Calculated properties

HfZrO4 in Pc, Pt on Hf's site, polar orthorhombic phase, Hf and Zr in alternate (001) planes, charge -3, spin 1/2, about C1 symmetry, nucleus: Zr with 7 O at 2.07 to 2.32 Å, 3.9 Å from the atom with the most spin | DFT-HSE06 (remark: this charge is never the stable one) | spin-up minus spin-down electron count in the atom's Voronoi cell: 0.009 electrons | s-projected spin magnetization within the atom's PAW sphere: 0.002 electrons | l = 1 component of the spin population in the atom's PAW sphere: 0.001 electrons | d-projected spin magnetization within the atom's PAW sphere: 0.006 electrons
baddeleyite (zirconium dioxide), Nb–F defect pair (NbZr–FO), charge +1, spin 1/2, on the O site with 3 Zr at a mean 2.09 Å, about C1 symmetry, nucleus: Nb with 6 O at 1.99 to 2.22 Å and 1 F at 2.23 Å, part of the defect and with the most spin | DFT-HSE06 | spin-up minus spin-down electron count in the atom's Voronoi cell: 0.786 electrons | s-projected spin magnetization within the atom's PAW sphere: 0.005 electrons | l = 1 component of the spin population in the atom's PAW sphere: 0.007 electrons | d-projected spin magnetization within the atom's PAW sphere: 0.768 electrons